DFT results

Formula	System	Method	Computed band gap [eV]
ScZrPtPd	film with its surfaces parallel to the (110) planes, approximately 9 Å thick, with Ag on the outermost Pd sites	DFT-HSE06	0.00